Computed values

amorphous Si3N4 surface with 4.3 NH2 nm⁻² and 4.3 NH nm⁻², Mo(C6H6)2 adsorbed, 1.16 nm² cell
functional: r2SCAN+rVV10
remark: one patch of a glass that a learned potential made; the slab has a lower form
shortest distance from the molecule's Mo to the surface's H: 2.92 Å
net Bader charge of the adsorbed molecule: 0.01 e